First-principles data

[vdW-DF-cx] WRh3Al2 (space group P4/mmm), (101) surface, 11.0 Å film: work function Φ = 3.92 eV
[r²SCAN] orthorhombic NiGe (space group Pnma), (110) surface, 8.7 Å film: work function Φ = 4.57 eV